DFT results

Formula & Symmetry & System & measured & Method & Remark & Result \\
\hline
BeCaO$_{2}$ & #19 & - & - & r2SCAN meta-GGA & - & bulk modulus K 147 GPa \\
B$_{2}$CrMo$_{2}$ & #127 & - & - & r2SCAN meta-GGA & - & shear elastic modulus 199 GPa; elastic modulus (E) 482 GPa \\
barium zinc tantalum oxide & #164 & - & density 7.944 g/cm³ (perovskite, theoretical density from lattice constants) & r2SCAN meta-GGA & - & mass per unit volume 7.91 g/cc; formation energy ΔE$_{cp}$ relative to the most competing phases -46 meV atom⁻¹; cohesive energy per atom 6.35 eV per atom \\
MgMnO$_{4}$Ti & #95 & - & - & r²SCAN+U & - & bulk modulus K 156 GPa \\
Ag2HgGeSe2S2 & C2 & (100) surface & - & r2SCAN meta-GGA & may be polar & specific surface energy 0.79 J m⁻² \\
AlB$_{4}$Fe$_{2}$V & #47 & - & - & r²SCAN, from the optical spectrum & - & ω$_{p}$,intra 2.76 eV \\
Mn$_{2}$O$_{7}$Y$_{2}$ & #227 & - & - & HSE06 hybrid DFT & - & theoretical minimum direct band gap 2.71 eV; theoretical fundamental gap including spin–orbit effects 2.70 eV \\
S$_{2}$TeY$_{4}$(10$\bar{1}$4) & #166 & - & - & r²SCAN+rVV10 & - & vacuum work function 2.96 eV \\
BaF$_{4}$Fe & #36 & - & - & r²SCAN+rVV10 & - & min ω$_{opt}$(Γ) 64 cm⁻¹ \\
CdO$_{6}$Pt$_{3}$ & #65 & - & - & HSE06 hybrid DFT & - & theoretical minimum direct band gap 1.24 eV; mass per unit volume 11.39 g/cc; formation energy ΔE$_{cp}$ relative to the most competing phases -49 meV atom⁻¹ \\
Sc2MoO6 & P42/mnm & - & - & PBE0 & - & theoretical energy band gap 3.91 eV \\
GeNb$_{2}$O$_{6}$ & #15 & - & - & r2SCAN meta-GGA & - & average volume per atom 12.7 Å3/atom \\
CdRb$_{2}$Se$_{4}$Si & #121 & start: r²SCAN & - & GW (G0W0@r²SCAN) & - & theoretical energy band gap 4.11 eV \\
D03-ordered triiron aluminide & - & compare: structure & - & LDA against the same structure relaxed again & - & LDA energy above the lower-energy polymorph in the trial report 9 meV atom⁻¹ \\
CoCu$_{2}$O$_{2}$Se$_{2}$Sr$_{2}$ & #139 & gap: HSE06, wavelength: 193, thickness: 500 & - & r²SCAN+rVV10 with independent particles and HSE06's gap, at long wavelengths & - & long-wavelength refractive index (IPA) 2.52; static birefringence Δn (IPA) 0.023 \\
Bi$_{2}$SbTe$_{3}$ & #164 & - & - & rev-vdW-DF2 & - & heat of formation -0.18 eV per atom \\
AgGa$_{2}$NaO$_{4}$ & #164 & temperature: 900, bands: hse06, carriers: electrons, doping: 19 & - & AMSET without the carriers' screening of phonons (r²SCAN's bands fitted to HSE06's, with spin-orbit coupling) & - & n-type carrier mobility at 900 K computed with AMSET 10 cm²/Vs; μ$_{e}$ (AMSET, 900 K, second-best axis) 9 cm²/Vs; ratio of POP to total scattering rate for electrons in the pristine crystal at T = 900 K 97 %; inverse electron lifetime due to polar phonons in the impurity-free crystal at 900 K 332.5 per ps; electron drift mobility μ computed using AMSET at a carrier density of 10¹⁹ cm⁻³ and 900 K 9 cm²/Vs; σ (AMSET, n$_{e}$ = 10¹⁹ cm⁻³, T = 900 K) 14 S/cm \\
Cu$_{2}$S$_{3}$ & #43 & - & - & r²SCAN+rVV10 & - & average volume per atom 18.2 Å3/atom \\
spinel Lu$_{2}$MnSe$_{4}$ & - & - & - & r2SCAN meta-GGA & - & bulk modulus K 60 GPa \\
rutile-type silicon(IV) oxide & - & - & - & harmonic phonons in HSE06 (as a correction to r²SCAN's) & - & rms vibrational amplitude of oxygen along a single axis at 298 K with the HSE06 hybrid functional 0.052 Å; average O phonon frequency (HSE06) 623 cm⁻¹ \\
Al$_{2}$O$_{7}$Si$_{2}$(11$\bar{1}$) & #15 & - & - & r²SCAN+rVV10 & - & specific surface energy 1.26 J m⁻² \\
Mn5Ge3 & P63/mcm & - & - & r²SCAN+DMFT at 600 K with a fixed double counting & - & relative change in ρ at one-tenth of the assumed scattering rate 2 %; paramagnetic-state power factor at 600 K from dynamical mean-field theory 0.1 μW/(cm K²); electronic contribution to the thermal conductivity of the paramagnetic phase at 600 K (DMFT) 7.1 W/m-K \\
AlSn$_{2}$Zr$_{5}$(001) & #140 & - & - & r2SCAN meta-GGA & - & vacuum work function 3.64 eV \\
Lu2ZnSe4 & Fd-3m & - & - & r2SCAN meta-GGA & - & bulk modulus K 64 GPa \\
AgCd2AlSe2S2 & Cm & - & - & phonons at Γ and the response to a field (r²SCAN+rVV10) & - & AMSET input static dielectric constant ε$_{0}$ 9.3; effective POP energy 27 meV \\
B$_{2}$Bi$_{2}$Rh$_{6}$Sn$_{3}$(0001) & #189 & - & - & r2SCAN meta-GGA & - & vacuum work function 4.64 eV \\
AgInGeSe4 & I-4 & - & AgInGeSe4 (tetragonal): band gap 1.58 eV & G0W0 with spin-orbit coupling & - & theoretical energy band gap 1.93 eV \\
AgK$_{2}$P(100) & #63 & - & - & r2SCAN meta-GGA & - & specific surface energy 0.32 J m⁻² \\
SbAsTe3 & C2/m & - & - & an independent-particle absorption spectrum (r²SCAN+rVV10, shifted to G0W0's gap) & - & static birefringence Δn (IPA) 0.984; spread in the absorption edge across light polarizations 0.13 eV; long-wavelength refractive index (IPA) 5.27; IPA optical dielectric constant 27.72; photovoltaic efficiency limit for an absorber thickness of 100 nm 18.9 %; theoretical blueshift of the optical absorption onset from the electronic band gap 0.23 eV \\
Pd$_{4}$Se & #114 & - & - & r²SCAN, from the optical spectrum & - & ω$_{p}$,intra 2.61 eV \\
Al$_{3}$RuSc$_{2}$ & #194 & - & - & r²SCAN+rVV10 & - & bulk modulus K 121 GPa \\
Ba3Pd4Tl4 & Immm & - & - & r2SCAN meta-GGA & - & total magnetic moment per atom 0.00 μ_B/atom \\